Simulation summary

Calculations on orthorhombic Mo2FeB2 (Immm) with r²SCAN yield a K0 of 285 GPa.
With r2SCAN+U, we obtain for orthorhombic KFeF3 (Cmmm) a K0 of 78 GPa.